First-principles data

CsKI2O6 (Pm) by HSE -> min. K–1NN distance 2.925 Å, longest K bond length in the first coordination shell 3.731 Å
trigonal In2CN2O2 (#164) by r²SCAN0 -> calculated energy gap 4.4 eV
cubic SbGaH6 (#225) by GGA-PBEsol -> cell volume per atom 13 Å3/atom
Ca2Sn4BiSb3 (Pm) by HSE (remark: doubtful: it includes the strain energy of another functional's geometry) -> heat of formation -0.3 eV atom⁻¹
tetragonal CrAu2 (#139) by r²SCAN -> average DOS within approximately ±0.4 eV of the Fermi level 0.421 states/eV per atom, maximum spin magnetic moment on a single atom 3.720 Bohr magnetons
tetragonal MgTiRh4Zn2 (#123), P4/mmm order with 100% unlike pairs by PET-OMat-S (machine-learned potential) -> cell volume per atom 14 Å3/atom
orthorhombic Pb2SnS3 (#59), +0.5% biaxial strain in the (001) plane by PET-OMAD-S (machine-learned potential) -> cell volume per atom 25 Å3/atom
orthorhombic CrCoTe (#63), at 4 GPa by DFT-LDA -> average DOS within approximately ±0.2 eV of the Fermi level 0.540 states/eV per atom